DFT results

[LAK] La2PdZnP2O2 (P-4m2): DOS near E_F (about ±0.2 eV) = 0.436 states/eV per atom
[GGA-PBEsol] MoZn (I4/mmm), -2% equibiaxial strain in (100): DOS near E_F (about ±0.2 eV) = 0.386 states/eV per atom, E_strain = 13.07 meV/atom, mean in-plane stress σ_∥ (positive = tensile) = -7.406 GPa